First-principles data

formula	case	theory	remark	⟨d(Hf-O)⟩ to the surface before the kick [angstrom]	length of the Hf-Cl bond anchoring it to the surface prior to recoil [angstrom]	pre-recoil Bader charge QB of the Hf that receives the kick [e]	mean partial charge from Bader analysis on the chlorine attached to it before momentum transfer [e]	mean partial charge from Bader analysis on the oxygen attached to it before momentum transfer [e]
amorphous HfO2 with 6.7 OH per nm², then modified (OH replaced by Cl: 1.7 per nm²)	recoil ejection of Hf from the surface, kick along the outward normal to the Hf atom, which has 6 Hf-O and 1 Hf-Cl bonds to the surface and lies 3.57 Å below the highest atom, 1.19 nm² cell at 0 K	r²SCAN	a learned potential made the glass	2.14	2.69	2.62	-0.73	-1.31